Computed values

Calculations on In1 N1 Sn1 Y4 [Cmcm, No. 63] with r2SCAN meta-GGA yield a principal component of the electric field gradient at the nitrogen site of 3.38 ×10²¹ V/m², an asymmetry parameter of the electric field gradient at N of 0.01, a size of the N NMR quadrupolar coupling CQ of 1.67 MHz and a frequency of the uppermost N NQR line of 1.25 MHz.
With r2SCAN meta-GGA, we obtain for Au4 Cu3 Zn1 [I4/mmm, No. 139] (remark: metallic, and in good metals electrons carry most of the heat) a ratio of bulk to shear moduli (K/G) of 5.74, a longitudinal wave velocity of 3.57 km s⁻¹, a transverse sound velocity of 1.34 km s⁻¹, a Debye-averaged speed of sound of 1.52 km s⁻¹, a Debye temperature of 185 K and a minimum lattice thermal conductivity of 0.58 W m-1 K-1.
Calculations on C2 Ta1 Ti3 [R-3m, No. 166] with r2SCAN meta-GGA yield an interband contribution to ε2 at 0.5 eV of 33, an interband contribution to ε2 at 0.75 eV of 26, an interband contribution to ε2 at 1 eV of 26, an interband contribution to ε2 at 1.25 eV of 24, an interband contribution to ε2 at 1.5 eV of 23 and an interband contribution to ε2 at 2 eV of 18.
Calculations on La6Sb3AsP2 [C2/m] with r²SCAN+rVV10 yield a reflectance trough wavelength of 560 nm and a reflectance at the dip of 30 %.
Calculations on Fe2NiSi [I4/mmm] with r2SCAN meta-GGA yield a plasma frequency of 5.69 eV, a Fermi velocity vF (rms) of 6.45 ×10⁵ m/s, a ρ0 × λ of 10.6 ×10⁻¹⁶ Ω m², an ωp,min of 5.50 eV, a highest plasma frequency ωp in any direction of 6.06 eV and a resistivity–mean free path product along the best axis of 10.2 ×10⁻¹⁶ Ω m².
Calculations on In1 S3 Sn1 [P-31m, No. 162] with r²SCAN+rVV10 yield a computed direct gap Eg^dir of 1.38 eV and a computed band gap in the presence of spin-orbit coupling of 0.58 eV.
With r2SCAN meta-GGA, we obtain for Ag3 Ca2 Ga1 Ge4 [P-4m2, No. 115] a number of electrons in occupied 4d states per Ag atom of 9.8, an occupied Ag 4d band centre relative to EF of -5.54 eV, a number of electrons in occupied 4s states per Ga atom of 1.1, an occupied Ga 4s band centre relative to EF of -7.12 eV, a number of electrons in occupied 4p states per Ga atom of 2.2 and an occupied Ga 4p band centre relative to EF of -4.44 eV.
With r²SCAN+U, we obtain for Ce1 Cl6 In2 Tl1 [R3, No. 146] a number of electrons in occupied 5s states per In atom of 1.9, a band center ε_5s − E_VBM of occupied In states of -2.43 eV, a number of electrons in occupied 5p states per In atom of 0.7, a number of electrons in occupied 3p states per Cl atom of 5.4 and a band center ε_3p − E_VBM of occupied Cl states of -3.00 eV.
Calculations on Al10 Nb1 [Fd-3m, No. 227] with r2SCAN meta-GGA yield a principal component of the electric field gradient at the niobium site of -5.90 ×10²¹ V/m², an asymmetry parameter of the electric field gradient at Nb of 0.00, a size of the Nb NMR quadrupolar coupling CQ of 45.7 MHz and a frequency of the uppermost Nb NQR line of 7.61 MHz.
Calculations on O6 Rb4 [Fdd2, No. 43] with r2SCAN meta-GGA yield a ΔHf of -1.01 eV per atom. Experimentally, Rb2O3 (I-43d) has a formation enthalpy of -527.5 kJ/mol (298 K).
Calculations on Cl6 Cs2 Np1 Rb1 [P21/c, No. 14] with r²SCAN+rVV10 yield a minimum neptunium–chlorine bond distance d_min of 2.73 Å, a minimum rubidium–chlorine bond distance d_min of 3.15 Å and a minimum cesium–chlorine bond distance d_min of 3.45 Å.
Calculations on graftonite-type Mn3(PO4)2 [P21/c, No. 14] with r²SCAN+U yield a ratio of bulk to shear moduli (K/G) of 2.20, a longitudinal wave velocity of 5.96 km s⁻¹, a transverse sound velocity of 3.17 km s⁻¹, a Debye-averaged speed of sound of 3.54 km s⁻¹, a Debye temperature of 460 K and a minimum lattice thermal conductivity of 1.3 W m-1 K-1.